Relaxed structures from a DFT study of SiH3SiH2 adsorbed on Si-terminated CoSi2(111) precovered with 3.4 (EtCp) per nm²

They can include metastable forms and reference structures, such as a clean host or a free molecule. Learned potentials proposed many of the starting structures, and made any amorphous part.

A slab (C35Co48H50Si98), relaxed in rev-vdW-DF2 with the first 72 atoms held:
231
Lattice="13.1029 0 0 -6.5515 11.3475 0 0 0 30" pbc="T T F"
Si 4.368 0 6
Si 10.919 0 6
Si 1.092 1.891 6
Si 7.643 1.891 6
Si -2.184 3.783 6
Si 4.368 3.783 6
Si 1.092 5.674 6
Si 7.643 5.674 6
Si -2.184 7.565 6
Si 4.368 7.565 6
Si -5.46 9.456 6
Si 1.092 9.456 6
Co 2.184 0 6.772
Co 8.735 0 6.772
Co -1.092 1.891 6.772
Co 5.46 1.891 6.772
Co 2.184 3.783 6.772
Co 8.735 3.783 6.772
Co -1.092 5.674 6.772
Co 5.459 5.674 6.772
Co -4.368 7.565 6.772
Co 2.184 7.565 6.772
Co -1.092 9.456 6.772
Co 5.459 9.456 6.772
Si 0 0 7.544
Si 6.551 0 7.544
Si 3.276 1.891 7.544
Si 9.827 1.891 7.544
Si 0 3.783 7.544
Si 6.551 3.783 7.544
Si -3.276 5.674 7.544
Si 3.276 5.674 7.544
Si 0 7.565 7.544
Si 6.551 7.565 7.544
Si -3.276 9.456 7.544
Si 3.276 9.456 7.544
Si 2.184 0 9.088
Si 8.735 0 9.088
Si -1.092 1.891 9.088
Si 5.46 1.891 9.088
Si 2.184 3.783 9.088
Si 8.735 3.783 9.088
Si -1.092 5.674 9.088
Si 5.459 5.674 9.088
Si -4.368 7.565 9.088
Si 2.184 7.565 9.088
Si -1.092 9.456 9.088
Si 5.459 9.456 9.088
Co 0 0 9.861
Co 6.551 0 9.861
Co 3.276 1.891 9.861
Co 9.827 1.891 9.861
Co 0 3.783 9.861
Co 6.551 3.783 9.861
Co -3.276 5.674 9.861
Co 3.276 5.674 9.861
Co 0 7.565 9.861
Co 6.551 7.565 9.861
Co -3.276 9.456 9.861
Co 3.276 9.456 9.861
Si 4.368 0 10.633
Si 10.919 0 10.633
Si 1.092 1.891 10.633
Si 7.643 1.891 10.633
Si -2.184 3.783 10.633
Si 4.368 3.783 10.633
Si 1.092 5.674 10.633
Si 7.643 5.674 10.633
Si -2.184 7.565 10.633
Si 4.368 7.565 10.633
Si -5.46 9.456 10.633
Si 1.092 9.456 10.633
Si -0.01 0.015 12.173
Si 3.264 1.901 12.169
Si 9.832 1.886 12.176
Si 0.005 3.793 12.185
Si 6.546 3.772 12.162
Si -3.252 5.663 12.175
Si 3.267 5.679 12.17
Si 0.001 7.571 12.184
Si 6.539 7.561 12.177
Si -3.257 9.448 12.164
Si 3.276 9.472 12.178
Si 0.01 11.342 12.186
Co 4.375 0.005 12.924
Co 7.65 1.892 12.948
Co 1.093 5.684 12.942
Co 7.657 5.668 12.925
Co -5.451 9.458 12.904
Co 10.927 0.026 13.009
Co 1.07 1.905 12.971
Co -2.164 3.76 12.97
Co 4.355 3.784 12.954
Co -2.173 7.561 12.971
Co 4.349 7.57 12.982
Co 1.097 9.455 12.958
Si 2.186 0.005 13.622
Si 5.468 5.664 13.614
Si 5.476 9.465 13.622
Si 8.731 0.004 13.683
Si 5.46 1.898 13.687
Si 2.181 3.8 13.702
Si 8.74 3.775 13.66
Si -1.095 5.671 13.708
Si -4.362 7.567 13.673
Si -1.102 9.46 13.709
Si -1.092 1.898 13.815
Si 2.157 7.567 13.751
Si 4.349 0.035 15.239
Si 7.692 5.662 15.228
Si -5.412 9.488 15.189
Si 7.659 1.901 15.281
Si 1.078 1.957 15.286
Si 4.38 3.74 15.295
Si 10.935 3.732 15.316
Si 1.044 5.732 15.264
Si -2.236 7.591 15.335
Si 4.238 7.575 15.307
Si 1.057 9.389 15.291
Si 10.908 0.079 15.364
Co 2.186 0.056 15.877
Co 8.76 3.786 15.927
Co 5.484 5.699 15.854
Co 5.466 9.464 15.868
Co 5.475 1.856 16.008
Co 2.173 3.865 15.982
Co -1.155 5.668 15.98
Co 8.685 7.588 15.966
Co -1.142 9.492 15.993
Co 2.152 11.296 15.951
Co -1.065 1.915 16.244
Co 2.069 7.549 16.157
Si 6.512 7.585 16.47
Si -0.021 11.326 16.587
Si 6.584 11.267 16.615
Si 0.015 3.89 16.688
Si 6.557 3.85 16.66
Si 3.338 9.49 16.743
Si 9.724 1.866 16.846
Si 3.223 1.953 16.772
Si 3.393 5.634 16.769
Si 9.795 5.676 16.829
Si -3.332 9.525 16.804
Si -0.154 7.568 16.859
C 7.993 7.614 17.956
C 5.597 1.644 18.065
C 2.439 7.566 18.169
H 0.083 -0.001 18.309
Si -0.191 1.696 18.334
C 6.261 2.983 18.411
C -4.381 8.87 18.448
C 4.137 1.754 18.537
H 1.299 1.906 18.452
C 8.809 6.421 18.487
H 7.017 7.585 18.507
H 6.11 0.833 18.631
C 3.316 6.372 18.56
H -1.703 7.623 18.604
C 3.206 8.83 18.572
H -5.048 9.729 18.631
H 8.192 5.539 18.733
H 1.49 7.514 18.692
C 9.627 1.65 18.816
H 7.283 2.885 18.797
C -0.612 7.56 18.77
H 10.532 1.008 18.855
H 3.728 0.827 18.972
H 2.785 5.638 19.187
C 4.496 6.984 19.216
H 2.615 9.537 19.174
H 10.462 3.731 19.264
H -0.5 5.337 19.27
C 4.422 8.339 19.271
H -0.226 9.736 19.324
H 5.981 9.787 19.29
H 1.688 11.267 19.321
C 4.141 2.937 19.45
C 5.316 3.608 19.35
C 8.582 0.921 19.575
C 9.788 2.925 19.566
C -0.289 6.359 19.587
C -3.598 7.024 19.649
C -0.149 8.689 19.622
H 5.289 6.404 19.687
C -3.677 8.385 19.657
H 2.072 3.267 19.922
H 5.556 4.502 19.926
C 5.328 9.265 20.016
H -2.326 9.899 20.325
C 3.054 3.257 20.427
H -3.054 6.435 20.388
H 4.701 10.065 20.453
C 8.205 1.674 20.645
C 8.921 2.942 20.628
Si -0.643 1.587 20.666
H 6.877 7.875 20.716
C -3.2 9.339 20.706
H 3.215 4.271 20.831
C 0.267 6.756 20.767
C 0.359 8.212 20.798
H -3.993 10.1 20.848
H 11.166 1.015 21.137
H 8.293 4.934 21.115
C 6.172 8.62 21.115
H 0.452 0.703 21.185
H 2.874 1.225 21.229
H -0.432 2.947 21.257
H 7.461 1.402 21.397
H 3.021 8.638 21.504
C 3.034 2.252 21.59
C 8.7 4.044 21.628
H 0.603 6.092 21.567
H 6.766 9.382 21.64
H -2.338 4.767 21.705
H 0.919 10.082 21.654
H -2.05 7.96 21.941
H 5.53 8.117 21.855
C 0.915 9.015 21.935
C -2.861 8.694 22.047
H 3.995 2.275 22.127
H 2.231 2.485 22.303
H 7.924 3.727 22.343
C 9.969 4.442 22.392
C 2.326 8.584 22.354
H -3.74 8.176 22.463
H 2.334 7.545 22.718
H 0.242 8.928 22.808
H -2.537 9.453 22.774
H 10.361 3.59 22.968
H 9.767 5.268 23.09
H 2.713 9.226 23.159

A slab (C35Co48H50Si98), relaxed in rev-vdW-DF2 with the first 72 atoms held:
231
Lattice="13.1029 0 0 -6.5515 11.3475 0 0 0 30" pbc="T T F"
Si 4.368 0 6
Si 10.919 0 6
Si 1.092 1.891 6
Si 7.643 1.891 6
Si -2.184 3.783 6
Si 4.368 3.783 6
Si 1.092 5.674 6
Si 7.643 5.674 6
Si -2.184 7.565 6
Si 4.368 7.565 6
Si -5.46 9.456 6
Si 1.092 9.456 6
Co 2.184 0 6.772
Co 8.735 0 6.772
Co -1.092 1.891 6.772
Co 5.46 1.891 6.772
Co 2.184 3.783 6.772
Co 8.735 3.783 6.772
Co -1.092 5.674 6.772
Co 5.459 5.674 6.772
Co -4.368 7.565 6.772
Co 2.184 7.565 6.772
Co -1.092 9.456 6.772
Co 5.459 9.456 6.772
Si 0 0 7.544
Si 6.551 0 7.544
Si 3.276 1.891 7.544
Si 9.827 1.891 7.544
Si 0 3.783 7.544
Si 6.551 3.783 7.544
Si -3.276 5.674 7.544
Si 3.276 5.674 7.544
Si 0 7.565 7.544
Si 6.551 7.565 7.544
Si -3.276 9.456 7.544
Si 3.276 9.456 7.544
Si 2.184 0 9.088
Si 8.735 0 9.088
Si -1.092 1.891 9.088
Si 5.46 1.891 9.088
Si 2.184 3.783 9.088
Si 8.735 3.783 9.088
Si -1.092 5.674 9.088
Si 5.459 5.674 9.088
Si -4.368 7.565 9.088
Si 2.184 7.565 9.088
Si -1.092 9.456 9.088
Si 5.459 9.456 9.088
Co 0 0 9.861
Co 6.551 0 9.861
Co 3.276 1.891 9.861
Co 9.827 1.891 9.861
Co 0 3.783 9.861
Co 6.551 3.783 9.861
Co -3.276 5.674 9.861
Co 3.276 5.674 9.861
Co 0 7.565 9.861
Co 6.551 7.565 9.861
Co -3.276 9.456 9.861
Co 3.276 9.456 9.861
Si 4.368 0 10.633
Si 10.919 0 10.633
Si 1.092 1.891 10.633
Si 7.643 1.891 10.633
Si -2.184 3.783 10.633
Si 4.368 3.783 10.633
Si 1.092 5.674 10.633
Si 7.643 5.674 10.633
Si -2.184 7.565 10.633
Si 4.368 7.565 10.633
Si -5.46 9.456 10.633
Si 1.092 9.456 10.633
Si -0.007 0.025 12.169
Si 3.265 1.893 12.176
Si 9.814 1.894 12.174
Si 0.011 3.815 12.184
Si 6.545 3.773 12.174
Si -3.255 5.668 12.174
Si 3.28 5.659 12.181
Si -0.001 7.566 12.171
Si 6.533 7.568 12.175
Si -3.245 9.47 12.168
Si 3.281 9.472 12.17
Si 0.012 11.326 12.184
Co 7.644 5.673 12.901
Co -5.45 9.469 12.896
Co 4.396 0.024 12.97
Co 10.923 0.029 12.985
Co 1.07 1.917 12.962
Co 7.62 1.887 12.955
Co -2.168 3.764 12.957
Co 4.373 3.754 12.972
Co 1.108 5.711 12.962
Co -2.168 7.566 12.955
Co 4.339 7.564 12.971
Co 1.107 9.425 12.953
Si 2.184 0.014 13.628
Si 5.463 5.666 13.647
Si -4.36 7.571 13.647
Si 5.473 9.469 13.616
Si 2.179 3.803 13.702
Si 8.736 3.78 13.658
Si -1.093 5.673 13.698
Si -1.09 9.45 13.707
Si 2.178 11.342 13.653
Si -1.096 1.906 13.8
Si 5.465 1.89 13.802
Si 2.174 7.569 13.797
Si 7.665 5.679 15.181
Si -5.393 9.48 15.182
Si 4.38 0.052 15.301
Si 10.941 0.087 15.319
Si 1.058 1.929 15.273
Si 7.648 1.906 15.274
Si 4.363 3.72 15.291
Si 10.911 3.728 15.302
Si 1.062 5.749 15.287
Si -2.244 7.567 15.311
Si 4.294 7.593 15.274
Si 1.089 9.395 15.261
Co 2.2 0.037 15.88
Co 8.727 3.808 15.936
Co 5.44 5.677 15.917
Co 8.674 7.565 15.939
Co 5.5 9.463 15.861
Co 2.183 11.337 15.904
Co 2.164 3.831 15.978
Co -1.149 5.646 15.962
Co -1.116 9.456 15.983
Co -1.087 1.91 16.246
Co 5.483 1.893 16.275
Co 2.159 7.606 16.268
Si 6.516 7.568 16.486
Si 0.047 11.249 16.532
Si 6.584 3.864 16.598
Si 3.295 5.647 16.647
Si -6.496 11.268 16.63
Si 0.007 3.879 16.675
Si 3.376 9.571 16.679
Si 3.146 1.91 16.784
Si 9.712 1.899 16.842
Si 9.814 5.669 16.82
Si -0.176 7.526 16.842
Si -3.301 9.493 16.788
C 8.061 7.589 17.93
C 5.112 1.439 18.235
C 2.305 8.334 18.174
C 5.949 2.636 18.345
H -6.503 11.33 18.334
Si -0.289 1.666 18.353
C 2.772 6.941 18.374
C -4.332 8.852 18.433
H 1.17 1.975 18.542
C 8.87 6.401 18.489
H 7.075 7.554 18.472
H 1.311 8.657 18.471
H 5.491 0.47 18.588
H 7.002 2.492 18.598
H -1.693 7.398 18.571
C 3.403 9.248 18.631
H -5.008 9.71 18.586
C 3.73 1.825 18.687
H 8.248 5.521 18.734
C 9.534 1.67 18.811
H 2.038 6.228 18.765
C -0.607 7.433 18.779
H 10.415 1 18.869
C 5.154 3.614 19.099
C 4.069 7.075 19.061
H 3.14 1.069 19.22
H -0.334 5.219 19.238
C 4.41 8.386 19.244
H 3.129 10.164 19.165
H 8.033 0.007 19.255
C 3.889 3.155 19.322
H 10.443 3.708 19.304
H 5.561 4.566 19.436
H 4.649 6.228 19.412
H 6.3 9.37 19.429
H -0.487 9.614 19.418
C 8.436 0.98 19.533
C 9.726 2.93 19.578
H 1.877 3.827 19.576
C -0.213 6.246 19.582
C -3.574 7.018 19.669
C -3.674 8.376 19.675
C -0.306 8.572 19.684
C 2.827 3.818 20.139
C 5.526 8.924 20.08
H 3.097 4.869 20.326
H -3.064 6.435 20.436
H -2.451 9.963 20.433
H 6.614 7.068 20.523
C 8.062 1.742 20.6
C 8.83 2.978 20.616
Si -0.777 1.47 20.67
H 5.124 9.778 20.656
C 0.26 6.659 20.794
C -3.296 9.331 20.765
C 0.213 8.114 20.864
H -4.143 10.034 20.896
C 6.144 7.915 21.047
H 11.053 0.814 21.095
H 8.248 4.981 21.118
H 0.353 0.626 21.192
H 7.282 1.496 21.324
H -0.65 2.815 21.313
H 2.359 2.05 21.351
H 2.748 9.22 21.362
C 2.628 3.108 21.488
C 8.634 4.077 21.624
H 0.619 6.009 21.595
H -2.385 4.745 21.711
H 5.377 7.508 21.724
H 6.926 8.391 21.657
H 0.406 9.986 21.87
H -2.119 7.982 22.006
C 0.691 8.932 22.025
H 3.553 3.146 22.082
H 1.823 3.585 22.067
C -2.967 8.673 22.102
C 2.208 8.835 22.238
H 7.849 3.772 22.335
C 9.91 4.438 22.393
H 2.521 7.79 22.387
H -3.829 8.1 22.477
H 0.178 8.599 22.946
H -2.706 9.429 22.857
H 10.277 3.575 22.968
H 9.727 5.267 23.094
H 2.522 9.414 23.119

A slab (C35Co48H50Si98), relaxed in rev-vdW-DF2 with the first 72 atoms held:
231
Lattice="13.1029 0 0 -6.5515 11.3475 0 0 0 30" pbc="T T F"
Si 4.368 0 6
Si 10.919 0 6
Si 1.092 1.891 6
Si 7.643 1.891 6
Si -2.184 3.783 6
Si 4.368 3.783 6
Si 1.092 5.674 6
Si 7.643 5.674 6
Si -2.184 7.565 6
Si 4.368 7.565 6
Si -5.46 9.456 6
Si 1.092 9.456 6
Co 2.184 0 6.772
Co 8.735 0 6.772
Co -1.092 1.891 6.772
Co 5.46 1.891 6.772
Co 2.184 3.783 6.772
Co 8.735 3.783 6.772
Co -1.092 5.674 6.772
Co 5.459 5.674 6.772
Co -4.368 7.565 6.772
Co 2.184 7.565 6.772
Co -1.092 9.456 6.772
Co 5.459 9.456 6.772
Si 0 0 7.544
Si 6.551 0 7.544
Si 3.276 1.891 7.544
Si 9.827 1.891 7.544
Si 0 3.783 7.544
Si 6.551 3.783 7.544
Si -3.276 5.674 7.544
Si 3.276 5.674 7.544
Si 0 7.565 7.544
Si 6.551 7.565 7.544
Si -3.276 9.456 7.544
Si 3.276 9.456 7.544
Si 2.184 0 9.088
Si 8.735 0 9.088
Si -1.092 1.891 9.088
Si 5.46 1.891 9.088
Si 2.184 3.783 9.088
Si 8.735 3.783 9.088
Si -1.092 5.674 9.088
Si 5.459 5.674 9.088
Si -4.368 7.565 9.088
Si 2.184 7.565 9.088
Si -1.092 9.456 9.088
Si 5.459 9.456 9.088
Co 0 0 9.861
Co 6.551 0 9.861
Co 3.276 1.891 9.861
Co 9.827 1.891 9.861
Co 0 3.783 9.861
Co 6.551 3.783 9.861
Co -3.276 5.674 9.861
Co 3.276 5.674 9.861
Co 0 7.565 9.861
Co 6.551 7.565 9.861
Co -3.276 9.456 9.861
Co 3.276 9.456 9.861
Si 4.368 0 10.633
Si 10.919 0 10.633
Si 1.092 1.891 10.633
Si 7.643 1.891 10.633
Si -2.184 3.783 10.633
Si 4.368 3.783 10.633
Si 1.092 5.674 10.633
Si 7.643 5.674 10.633
Si -2.184 7.565 10.633
Si 4.368 7.565 10.633
Si -5.46 9.456 10.633
Si 1.092 9.456 10.633
Si 13.091 0.018 12.171
Si 3.259 1.902 12.174
Si 9.814 1.887 12.178
Si 0.003 3.796 12.182
Si 6.545 3.775 12.175
Si -3.248 5.667 12.173
Si 3.276 5.663 12.174
Si 0.005 7.56 12.177
Si 6.542 7.564 12.175
Si -3.245 9.471 12.166
Si 3.282 9.464 12.171
Si 0.009 11.342 12.184
Co 1.099 5.68 12.948
Co 7.658 5.671 12.904
Co 1.1 9.443 12.935
Co -5.445 9.465 12.896
Co 4.392 0.035 12.966
Co 10.921 0.023 12.997
Co 1.066 1.906 12.967
Co 7.624 1.891 12.966
Co -2.17 3.76 12.958
Co 4.37 3.76 12.979
Co -2.169 7.565 12.959
Co 4.355 7.561 12.975
Si 2.184 0.011 13.624
Si 5.471 5.664 13.635
Si 5.477 9.463 13.615
Si 2.179 3.795 13.703
Si 8.739 3.779 13.666
Si -1.094 5.669 13.702
Si -4.358 7.574 13.658
Si 2.166 7.562 13.739
Si -1.095 9.459 13.685
Si 2.175 11.342 13.668
Si 5.465 1.901 13.802
Si 12.001 1.899 13.806
Si 7.687 5.678 15.184
Si 1.051 9.402 15.241
Si -5.408 9.49 15.181
Si 4.353 0.079 15.29
Si 10.917 0.076 15.344
Si 7.653 1.895 15.286
Si 1.052 1.96 15.279
Si 4.357 3.749 15.311
Si 10.913 3.741 15.299
Si 1.054 5.761 15.28
Si -2.246 7.576 15.317
Si 4.254 7.576 15.295
Co 2.176 0.061 15.876
Co 8.735 3.794 15.946
Co 5.478 5.685 15.892
Co 8.676 7.58 15.949
Co 5.482 9.464 15.858
Co 2.164 11.298 15.931
Co 2.163 3.869 15.981
Co -1.158 5.664 15.97
Co -1.155 9.484 15.956
Co 2.082 7.614 16.146
Co -1.097 1.922 16.241
Co 5.478 1.905 16.255
Si 6.511 7.582 16.483
Si 0.016 11.263 16.522
Si 6.585 3.871 16.598
Si 6.582 11.277 16.618
Si 0.001 3.89 16.674
Si 3.366 9.508 16.735
Si 3.144 1.931 16.782
Si 9.711 1.875 16.846
Si 3.368 5.649 16.77
Si 9.794 5.677 16.821
Si -0.162 7.572 16.83
Si -3.335 9.517 16.777
C 8.003 7.613 17.95
C 2.439 7.808 18.147
C 5.152 1.41 18.201
H 0.053 0.019 18.324
Si -0.283 1.695 18.345
C 5.956 2.631 18.323
C -4.366 8.873 18.43
H 1.182 1.991 18.519
C 8.828 6.423 18.48
C 3.194 6.536 18.517
H 7.038 7.585 18.52
H 5.565 0.462 18.577
H 7.012 2.503 18.574
H -1.697 7.553 18.583
H 1.474 7.879 18.639
C 3.308 8.988 18.596
H -5.032 9.734 18.603
C 3.761 1.752 18.673
H 8.214 5.54 18.727
C -0.603 7.545 18.749
C 9.543 1.644 18.81
H 10.434 0.987 18.883
C 5.148 3.561 19.126
H 2.564 5.855 19.108
H 3.188 0.96 19.172
H -0.381 5.33 19.238
C 4.406 7.021 19.223
H 2.784 9.75 19.194
H 10.396 3.712 19.278
C 4.46 8.376 19.298
H -0.332 9.733 19.319
H 1.538 11.297 19.264
C 3.91 3.049 19.378
H 6.13 9.695 19.388
C 8.452 0.941 19.528
H 5.53 4.512 19.491
C 9.693 2.922 19.556
C -0.221 6.359 19.561
C -3.584 7.033 19.643
C -3.672 8.393 19.648
C -0.207 8.69 19.612
H 5.133 6.364 19.7
H 1.906 3.675 19.823
C 5.427 9.2 20.085
C 2.892 3.61 20.317
H -2.364 9.935 20.346
H -3.048 6.447 20.39
H 4.86 10.031 20.544
C 8.041 1.713 20.573
C 8.778 2.969 20.576
H 3.18 4.634 20.602
Si -0.76 1.575 20.671
C 0.305 6.776 20.747
C -3.228 9.349 20.712
H 6.849 7.667 20.758
C 0.317 8.234 20.79
H -4.04 10.089 20.853
H 8.196 4.985 21.031
H 11.056 0.982 21.14
H 0.347 0.715 21.208
C 6.197 8.452 21.172
H 7.255 1.464 21.29
H -0.58 2.942 21.259
H 2.511 1.717 21.36
H 0.667 6.127 21.548
H 2.951 8.916 21.465
C 2.784 2.756 21.591
C 8.545 4.081 21.562
H -2.476 4.731 21.74
H 6.842 9.145 21.734
H 0.73 10.126 21.683
H -2.064 7.979 21.943
H 5.504 7.977 21.884
C 0.825 9.056 21.936
C -2.889 8.697 22.05
H 3.746 2.744 22.125
H 7.723 3.792 22.238
H 2.017 3.16 22.269
C 2.278 8.743 22.317
C 9.789 4.433 22.387
H -3.761 8.159 22.451
H 2.393 7.691 22.619
H 0.182 8.886 22.819
H -2.586 9.455 22.787
H 10.123 3.567 22.978
H 9.582 5.264 23.078
H 2.611 9.374 23.154

A slab (C35Co48H50Si98), relaxed in rev-vdW-DF2 with the first 72 atoms held:
231
Lattice="13.1029 0 0 -6.5515 11.3475 0 0 0 30" pbc="T T F"
Si 4.368 0 6
Si 10.919 0 6
Si 1.092 1.891 6
Si 7.643 1.891 6
Si -2.184 3.783 6
Si 4.368 3.783 6
Si 1.092 5.674 6
Si 7.643 5.674 6
Si -2.184 7.565 6
Si 4.368 7.565 6
Si -5.46 9.456 6
Si 1.092 9.456 6
Co 2.184 0 6.772
Co 8.735 0 6.772
Co -1.092 1.891 6.772
Co 5.46 1.891 6.772
Co 2.184 3.783 6.772
Co 8.735 3.783 6.772
Co -1.092 5.674 6.772
Co 5.459 5.674 6.772
Co -4.368 7.565 6.772
Co 2.184 7.565 6.772
Co -1.092 9.456 6.772
Co 5.459 9.456 6.772
Si 0 0 7.544
Si 6.551 0 7.544
Si 3.276 1.891 7.544
Si 9.827 1.891 7.544
Si 0 3.783 7.544
Si 6.551 3.783 7.544
Si -3.276 5.674 7.544
Si 3.276 5.674 7.544
Si 0 7.565 7.544
Si 6.551 7.565 7.544
Si -3.276 9.456 7.544
Si 3.276 9.456 7.544
Si 2.184 0 9.088
Si 8.735 0 9.088
Si -1.092 1.891 9.088
Si 5.46 1.891 9.088
Si 2.184 3.783 9.088
Si 8.735 3.783 9.088
Si -1.092 5.674 9.088
Si 5.459 5.674 9.088
Si -4.368 7.565 9.088
Si 2.184 7.565 9.088
Si -1.092 9.456 9.088
Si 5.459 9.456 9.088
Co 0 0 9.861
Co 6.551 0 9.861
Co 3.276 1.891 9.861
Co 9.827 1.891 9.861
Co 0 3.783 9.861
Co 6.551 3.783 9.861
Co -3.276 5.674 9.861
Co 3.276 5.674 9.861
Co 0 7.565 9.861
Co 6.551 7.565 9.861
Co -3.276 9.456 9.861
Co 3.276 9.456 9.861
Si 4.368 0 10.633
Si 10.919 0 10.633
Si 1.092 1.891 10.633
Si 7.643 1.891 10.633
Si -2.184 3.783 10.633
Si 4.368 3.783 10.633
Si 1.092 5.674 10.633
Si 7.643 5.674 10.633
Si -2.184 7.565 10.633
Si 4.368 7.565 10.633
Si -5.46 9.456 10.633
Si 1.092 9.456 10.633
Si -0.004 0.024 12.171
Si 3.268 1.894 12.172
Si 9.829 1.894 12.172
Si 0.013 3.816 12.188
Si 6.542 3.769 12.164
Si -3.26 5.662 12.176
Si 3.269 5.675 12.179
Si -0.008 7.573 12.176
Si 6.531 7.564 12.177
Si -3.259 9.449 12.166
Si 3.277 9.482 12.174
Si 0.012 11.329 12.185
Co 7.644 1.887 12.941
Co 7.64 5.667 12.919
Co -5.455 9.464 12.905
Co -2.171 11.345 12.929
Co 10.93 0.034 12.996
Co 1.071 1.918 12.967
Co -2.162 3.764 12.972
Co 4.356 3.78 12.953
Co 1.102 5.718 12.963
Co -2.174 7.559 12.963
Co 4.331 7.575 12.973
Co 1.103 9.433 12.964
Si 2.186 0.011 13.631
Si 5.458 5.669 13.632
Si 5.472 9.47 13.621
Si 8.733 0.004 13.665
Si 5.46 1.888 13.701
Si 2.178 3.81 13.705
Si 8.734 3.777 13.651
Si -1.094 5.675 13.71
Si -4.367 7.562 13.659
Si -1.098 9.448 13.717
Si -1.087 1.907 13.815
Si 2.167 7.578 13.809
Si 7.652 5.662 15.223
Si -5.386 9.483 15.194
Si 4.374 0.015 15.252
Si 10.937 0.096 15.335
Si 1.083 1.931 15.284
Si 7.641 1.911 15.278
Si 4.383 3.71 15.282
Si 10.929 3.719 15.323
Si 1.061 5.751 15.29
Si -2.241 7.577 15.323
Si 4.283 7.603 15.277
Si 1.08 9.411 15.28
Co 2.216 0.042 15.889
Co 8.744 3.801 15.914
Co 5.426 5.693 15.892
Co 5.499 9.467 15.864
Co 2.177 11.337 15.919
Co 2.166 3.838 15.98
Co -1.148 5.65 15.977
Co 8.677 7.569 15.951
Co -1.113 9.461 16.004
Co 5.473 1.839 16.054
Co -1.056 1.907 16.262
Co 2.145 7.61 16.277
Si 6.514 7.567 16.477
Si 3.296 5.651 16.642
Si -6.487 11.263 16.63
Si 0.015 11.298 16.579
Si 0.017 3.885 16.697
Si 6.556 3.854 16.672
Si 3.369 9.567 16.686
Si 9.723 1.894 16.845
Si 3.209 1.952 16.787
Si 9.811 5.666 16.822
Si -3.302 9.496 16.817
Si -0.179 7.529 16.859
C 8.056 7.58 17.936
C 5.536 1.736 18.12
C 2.301 8.312 18.187
H -6.489 11.294 18.326
Si -0.214 1.65 18.36
C 6.247 3.051 18.447
C 2.775 6.92 18.374
H 1.269 1.883 18.515
C 8.858 6.388 18.493
H 7.061 7.538 18.461
H 1.311 8.632 18.504
C -4.345 8.839 18.455
C 4.076 1.909 18.571
H -1.698 7.384 18.59
C 3.402 9.226 18.637
H -5.021 9.696 18.612
H 6.014 0.893 18.66
H 8.234 5.511 18.738
H 10.472 1 18.845
C 9.591 1.674 18.816
H 2.048 6.197 18.764
C -0.613 7.462 18.793
H 7.255 2.935 18.858
H 3.651 1.032 19.09
C 4.072 7.053 19.058
C 4.41 8.363 19.248
H 3.134 10.143 19.169
H 8.103 0.007 19.282
H 10.524 3.701 19.314
C 5.299 3.764 19.314
H -0.256 5.271 19.308
C 4.082 3.166 19.382
H 4.65 6.198 19.391
H 6.297 9.354 19.447
H -0.567 9.663 19.368
C 8.517 0.974 19.564
C 9.815 2.92 19.601
H 2.006 3.617 19.633
C -0.174 6.311 19.625
C -3.586 6.997 19.678
C -3.689 8.356 19.695
C -0.347 8.636 19.665
H 5.574 4.671 19.857
C 5.521 8.9 20.091
C 2.937 3.631 20.227
H -3.079 6.409 20.442
H 3.105 4.679 20.527
H 6.619 7.048 20.528
H -2.491 9.951 20.475
Si -0.706 1.423 20.674
C 8.189 1.71 20.662
C 8.963 2.944 20.675
H 5.113 9.749 20.671
C 0.289 6.773 20.822
C -3.325 9.301 20.797
C 0.19 8.227 20.855
H -4.183 9.989 20.936
H 11.105 0.787 21.07
C 6.139 7.888 21.055
H 0.397 0.539 21.184
H 2.591 1.712 21.225
H 8.344 4.918 21.23
H -0.552 2.75 21.346
H 2.674 9.48 21.34
H 7.439 1.45 21.411
C 2.768 2.766 21.485
H 0.676 6.158 21.638
C 8.793 4.027 21.705
H -2.248 4.766 21.681
H 5.368 7.471 21.722
H 6.911 8.364 21.675
H 0.296 10.126 21.822
H -2.128 7.955 22.024
C 0.631 9.09 21.998
H 3.676 2.813 22.106
H 1.916 3.109 22.09
C -2.989 8.631 22.127
C 2.151 9.07 22.216
C 10.096 4.431 22.404
H 2.515 8.043 22.372
H 8.062 3.689 22.458
H -3.842 8.039 22.493
H 0.133 8.752 22.925
H -2.741 9.382 22.891
H 10.522 3.58 22.956
H 9.923 5.252 23.116
H 2.432 9.67 23.094
